At the B1WC level, Pt4Ag2Se3S3 [#156] shows an enthalpy of mixing ΔH_mix from the P-3m1 end members Pt2AgSe3 and Pt2AgS3 of 8.394 meV atom⁻¹.